DFT results

We ran DFT-HSE06 on a defect pair of Ta incorporated on the Hf sublattice and Sn incorporated on the Hf sublattice in m-hafnia (net magnetization 0 μB (q = -1), 1 μB (q = -2), metastable geometry for q = -1) (remark: such energies were too low in their lab check) and found that its optical ionization energy (vertical) for electron detrapping from charge -2 is 1.64 eV.